DFT results

Crystal, Space group, System, observed, Functional, Remark, Result
monoclinic CdSbI, No. 11, -, -, HSE06+D3(BJ), -, theoretical smallest direct gap 0.602 eV
monoclinic Mg2ZnAl2, No. 10, -, -, PBEsol, "doubtful: the k-mesh, or the interpolation on it, may be too coarse", lattice constant a 4.573 Å; lattice constant b 2.905 Å; lattice constant c 7.177 Å; β of the conventional cell 107.7 °
monoclinic CuNbO3, No. 12, [001] axis strained uniaxially by +0.5%, -, PBEsol, -, "energy relative to the unstrained cell -0.056 meV/atom; uniaxial stress, positive in tension 0.379 GPa"
rhombohedral Ga4B3As7, No. 146, -, -, r2SCAN, -, hole mass (harmonic mean over directions) 0.189 m_e
trigonal Ga4Al4Te3SeS4, No. 156, [11-20] axis strained uniaxially by -4.5%, -, HSE06+D3, -, volume 25.2 Å³ per atom
monoclinic PbZnSSe, No. 10, -, -, HSE06, -, theoretical band gap 0.00 eV
tetragonal chromous phosphide, No. 127, -, -, PBEsol, -, net magnetic moment 0.47 μB per atom
hexagonal GdPdGe, No. 189, -, -, r2SCAN, -, bulk modulus 108 GPa
trigonal thallous nitrite, No. 152, -1.2% equibiaxial strain in (0001), -, HSE06, doubtful, hole mass (harmonic mean over directions) 1.693 m_e
tetragonal NpOs2Si2, No. 139, -, -, MVS, -, net magnetic moment 0.60 μB per atom
trigonal YScAu2Sn2, No. 156, -, -, PET-MAD-S 1.6 (machine-learned potential), -, lowest optical phonon at the zone centre (negative if imaginary) 61.55 cm⁻¹
tetragonal ordered Ge0.5Sn0.5Te, No. 123, -, -, PBEsol, -, shear modulus (Hill average) 36.06 GPa; Young's modulus (Hill average) 87.56 GPa; elastic constant C11 96.82 GPa; elastic constant C12 55.18 GPa; elastic constant C13 0.71 GPa; elastic constant C33 152.6 GPa
2H-Si0.5Ge0.5, -, -, "Si0.5Ge0.5 (alloy, amorphous): optical gap = 1.45 eV (film, hydrogenated a-Si,Ge:H, about 50 at.% Ge, glow discharge, Tauc plot)", HSE06, -, theoretical band gap 1.00 eV
rhombohedral NiCu6, No. 148, -, -, PBEsol, -, density of states within about 0.2 eV of the Fermi level 0.381 states/eV per atom; shear modulus (Hill average) 65.65 GPa; Young's modulus (Hill average) 175.4 GPa; elastic constant C11 291.2 GPa; elastic constant C12 132.6 GPa; elastic constant C13 110.2 GPa
Sn3Ge4SeTe6, C2/m, -, -, TPSS, doubtful: it includes the strain energy of another functional's geometry, formation energy -0.19 eV per atom
NbSn2S2Se4, P3m1, -, -, LDA, -, density of states within about 0.2 eV of the Fermi level 0.599 states/eV per atom